Computed values

Calculations on Al at a Hf site in the (110) twin boundary of the monoclinic HfO2 polymorph (most stable site, charge -1, one solute atom per 1.15 nm²) with r²SCAN (remark: no finite-size charge correction) yield a minimum Al-O distance from the solute of 1.84 Å, a Bader charge of the Al solute of 2.59 e and a Voronoi atomic volume of segregated Al of 8.5 Å3.